Simulation summary

MS-B86bl run on anatase-type ZrO2 in I41/amd, +2.4% biaxial strain in the (110) plane, other dimensions held finished: calculated band gap = 4.1 eV; vs expt.: unstrained ZrO2 (phase not stated): band gap = 5.6 eV (nominal reported gap)
HSE run on tetragonal ordered Mg0.5Zn0.5Te in P-4m2, +1.2% uniaxial strain along [001] finished: calculated band gap = 2.5 eV